r2SCAN+rVV10 gives diamond(100)-(2×1), with one H on each dimer atom, after adsorbing 7.9 O per nm² (1.01 nm² cell) (remark: from a provisional projection) an average back-bond ICOHP to C before surface modification (bonds that stay intact, surface C that receives 1 added O) of -10.07 eV and a mean ICOHP of the intact C–C back bonds after modification, for surface C bonded to 1 added O of -10.08 eV.
r2SCAN+rVV10 predicts that 4H-SiC(000-1), with one H on each top C atom, after adsorbing 2.0 O per nm² (0.98 nm² cell) (remark: a rebuilt layer, which a real surface needn't reach; from a provisional projection; on the hexagonally stacked one of this polytype's two terraces) has an avg. ICOHP (Si–C back bonds, intact), before modification, surface Si binding 1 added O of -7.16 eV and a mean ICOHP of the intact Si–C back bonds after modification, for surface Si bonded to 1 added O of -7.57 eV.